Computed values

formula	symmetry	system	functional	remark	result
beta-Ga2O3	C2/m	Cr on Ga's site, in its lowest form at each charge	DD-r2SCAN	the supercell may bias an open shell's anisotropy; not checked against measurements	dΔE_f/dε for (001) in-plane biaxial strain (positive in tension), q = +2, εF = 0 at the VBM 6 meV/%; strain coefficient of the formation energy for uniaxial stress along [100], tension positive, charge state q = +2, EF = VBM 1 meV/%
m-HfO₂	-	complex formed by a Si-for-Hf substitution and a N-for-O substitution, in its lowest form at each charge	DD-r2SCAN	the supercell may bias an open shell's anisotropy; not checked against measurements	dΔE_f/dε for (001) in-plane biaxial strain (positive in tension), q = +2, εF = 0 at the VBM 54 meV/%; strain coefficient of the formation energy for uniaxial stress along [100], tension positive, charge state q = +2, EF = VBM 75 meV/%
InGaZnO4	P2/m	W on In's site next to a vacancy of Ga, with its cations ordered, in its lowest form at each charge	DD-r2SCAN	the supercell may bias an open shell's anisotropy; not checked against measurements	dΔE_f/dε for (001) in-plane biaxial strain (positive in tension), q = +1, εF = 0 at the VBM 28 meV/%; strain coefficient of the formation energy for uniaxial stress along [100], tension positive, charge state q = +1, EF = VBM 5 meV/%
alpha-Al2O3	R-3c	interstitial Ni, in its lowest form at each charge	r²SCAN	the supercell may bias an open shell's anisotropy; not checked against measurements	dΔE_f/dε for (001) in-plane biaxial strain (positive in tension), q = +1, εF = 0 at the VBM -105 meV/%; minimum ∂E_form/∂ε over orientations, uniaxial tension along [100] with lateral relaxation, charge state +1, Fermi level at Ev -65 meV/%; max. dE_f/dε over orientations (uniaxial stress ∥ [100], tensile ε > 0, q = +1, EF = E_VBM) -21 meV/%
bixbyite In₂O₃	-	vanadium-for-In substitution, in its lowest form at each charge	DD-r2SCAN	the supercell may bias an open shell's anisotropy; not checked against measurements	lower bound over defect orientations of the formation energy change per unit tensile biaxial strain in the (001) plane, charge +1, Fermi level at VBM 79 meV/%; maximum dE_f/dε over defect orientations for biaxial tensile strain in the (001) plane, q = +1, EF at the VBM 108 meV/%; minimum ∂E_form/∂ε over orientations, uniaxial tension along [110] with lateral relaxation, charge state +1, Fermi level at Ev 17 meV/%; max. dE_f/dε over orientations (uniaxial stress ∥ [110], tensile ε > 0, q = +1, EF = E_VBM) 37 meV/%
HfZrO4	Pc	N on O's site next to Si on Hf's site, an ordered alloy, in its lowest form at each charge	r²SCAN	the supercell may bias an open shell's anisotropy; not checked against measurements	dΔE_f/dε for (001) in-plane biaxial strain (positive in tension), q = +2, εF = 0 at the VBM -80 meV/%; strain coefficient of the formation energy for uniaxial stress along [100], tension positive, charge state q = +2, EF = VBM -106 meV/%
hexagonal La2O3	P-3m1	Si on La's site next to interstitial O, in its lowest form at each charge	HSE	the supercell may bias an open shell's anisotropy; not checked against measurements	dΔE_f/dε for (001) in-plane biaxial strain (positive in tension), q = +2, εF = 0 at the VBM 193 meV/%; minimum ∂E_form/∂ε over orientations, uniaxial tension along [100] with lateral relaxation, charge state +2, Fermi level at Ev -29 meV/%; max. dE_f/dε over orientations (uniaxial stress ∥ [100], tensile ε > 0, q = +2, EF = E_VBM) 64 meV/%
alpha-quartz SiO₂	P3₂21	Ag-for-Si substitution, in its lowest form at each charge	HSE	the supercell may bias an open shell's anisotropy; not checked against measurements	dΔE_f/dε for (001) in-plane biaxial strain (positive in tension), q = -2, εF = 0 at the VBM -112 meV/%; minimum ∂E_form/∂ε over orientations, uniaxial tension along [100] with lateral relaxation, charge state -2, Fermi level at Ev -68 meV/%; max. dE_f/dε over orientations (uniaxial stress ∥ [100], tensile ε > 0, q = -2, EF = E_VBM) -25 meV/%